Simulation summary

Formula & Symmetry & Case & Method & Remark & Result \\
\hline
rock-salt scandium monoselenide & #225 & ε_[111] = +1.6%, uniaxial & GGA-PBEsol & - & D(E) averaged from about 0.2 eV below to about 0.2 eV above E_F 0.590 states/eV per atom; average electron speed at the Fermi level 6.635 10⁵ m/s; E_strain 1.077 meV atom⁻¹; uniaxial stress (+ tensile, − compressive) 1.083 GPa \\
HfZr2Nb2N5 & R3m & +1.6% biaxial strain in the (0001) plane & r²SCAN & - & D(E) averaged from about 0.2 eV below to about 0.2 eV above E_F 0.344 states/eV per atom; average in-plane stress (tensile positive) 6.088 GPa \\
monoclinic Cu3Ni2 & #12 & -4.5% (001) biaxial strain & r²SCAN & doubtful: the average over energy may be far from the value at the Fermi level itself, and can even change the other way & D(E) averaged from about 0.2 eV below to about 0.2 eV above E_F 0.701 states/eV per atom \\
cubic ordered Ca0.5Sr0.5Hg & #225 & - & GGA-PBEsol & - & D(E) averaged from about 0.2 eV below to about 0.2 eV above E_F 0.603 states/eV per atom; average electron speed at the Fermi level 6.763 10⁵ m/s \\
Nb2CrSe4 & C2/m & -1% uniaxial strain along [100] & BLYP & doubtful & D(E) averaged from about 0.2 eV below to about 0.2 eV above E_F 1.082 states/eV per atom; E_strain 0.803 meV atom⁻¹; uniaxial stress (+ tensile, − compressive) -1.171 GPa \\
rhombohedral PdPt4 & #166 & (0001) biaxial strain, ε_∥ = +1.6%, ε_⊥ = 0 & SCAN & - & D(E) averaged from about 0.2 eV below to about 0.2 eV above E_F 1.794 states/eV per atom \\
tetragonal CuZrTa & #107 & - & r²SCAN & - & D(E) averaged from about 0.2 eV below to about 0.2 eV above E_F 0.860 states/eV per atom \\
Au2Cu2InSb & I4mm & - & r²SCAN & - & D(E) averaged from about 0.2 eV below to about 0.2 eV above E_F 0.287 states/eV per atom \\
hexagonal manganese telluride (MnTe) & #194 & (0001) biaxial strain, ε_∥ = +2%, ε_⊥ = 0 & AM05 & doubtful & D(E) averaged from about 0.2 eV below to about 0.2 eV above E_F 0.319 states/eV per atom \\
orthorhombic Ti3TaSi4 & #47 & ε_[100] = +0.8%, uniaxial & GGA-PBE & - & D(E) averaged from about 0.2 eV below to about 0.2 eV above E_F 0.585 states/eV per atom \\
trigonal MoReS2Te2 & #156 & -2% (0001) biaxial strain & r²SCAN & - & D(E) averaged from about 0.2 eV below to about 0.2 eV above E_F 0.384 states/eV per atom \\
ε-dititanium nitride & - & - & r²SCAN & - & D(E) averaged from about 0.2 eV below to about 0.2 eV above E_F 0.459 states/eV per atom \\
orthorhombic CoMo7 & #65 & - & GGA-PBE & - & D(E) averaged from about 0.2 eV below to about 0.2 eV above E_F 0.839 states/eV per atom; spin polarisation near the Fermi level -6.30 %; maximum site-projected spin moment 1.373 μB \\
vanadyl molybdate (VMoO5) & - & free-standing 2D crystal, uniaxially strained in-plane by +2%, normal to a shortest lattice vector & GGA-PBEsol & - & D(E) averaged from about 0.2 eV below to about 0.2 eV above E_F 0.221 states/eV per atom; spin polarisation near the Fermi level 25.90 %; E_strain 1.849 meV atom⁻¹; uniaxial stress as force per unit width (positive for tension) 1.085 N/m \\
tetragonal Zn6WHf & #123 & - & LDA & - & D(E) averaged from about 0.2 eV below to about 0.2 eV above E_F 0.285 states/eV per atom \\
tetragonal CuZrSiAs & #129 & -1% (001) biaxial strain & GGA-PBEsol & - & D(E) averaged from about 0.2 eV below to about 0.2 eV above E_F 0.183 states/eV per atom; E_strain 2.790 meV atom⁻¹; average in-plane stress (tensile positive) -2.720 GPa \\
trigonal SnZrTe4 & #156 & - & GGA-PBE & - & D(E) averaged from about 0.2 eV below to about 0.2 eV above E_F 0.407 states/eV per atom \\
orthorhombic NbTi3 & #44 & - & GGA-PBEsol & - & D(E) averaged from about 0.2 eV below to about 0.2 eV above E_F 1.302 states/eV per atom; average electron speed at the Fermi level 2.605 10⁵ m/s \\
trigonal MoTiS2Te2 & #156 & - & rev-vdW-DF2 & - & D(E) averaged from about 0.2 eV below to about 0.2 eV above E_F 0.487 states/eV per atom \\
α-Ti & P63/mmc & +3.6% shear strain between [0001] and [1-100] & GGA-PBE & - & D(E) averaged from about 0.2 eV below to about 0.2 eV above E_F 1.067 states/eV per atom; average electron speed at the Fermi level 2.693 10⁵ m/s \\
hexagonal Al2ScAs3 & #187 & - & GGA-PBE & - & D(E) averaged from about 0.2 eV below to about 0.2 eV above E_F 0.229 states/eV per atom \\
orthorhombic GaB3P4 & #44 & under 3 GPa & GFN1-xTB (tight binding) & - & D(E) averaged from about 0.2 eV below to about 0.2 eV above E_F 0.120 states/eV per atom \\
α-tin monoxide & - & -1.5% (001) biaxial strain & rSCAN & - & D(E) averaged from about 0.2 eV below to about 0.2 eV above E_F 0.043 states/eV per atom \\
monoclinic Pt2IrPd3Ge3 & #6 & +3% (010) biaxial strain & r²SCAN+rVV10 & - & D(E) averaged from about 0.2 eV below to about 0.2 eV above E_F 0.352 states/eV per atom \\